Simulation summary

compound  system  theory  remark  reaction energy ΔE for V_O (charge 0) + ½F₂ → filled site (charge +1) with EF at the conduction band minimum (negative if favourable) [eV]  reaction energy ΔE for V_O (charge +2) + ½F₂ → filled site (charge +1) with EF at the conduction band minimum (negative if favourable) [eV]
F on O's site in amorphous InGaZnO4 (cooled at 3 K/ps)  at an O site originally bonded to Ga at 1.85 Å, Zn at 1.97 Å, Zn at 2.14 Å, In at 2.21 Å  HISS  a learned potential made the glass; not checked against measurements; one site in one model  -4.80  -5.41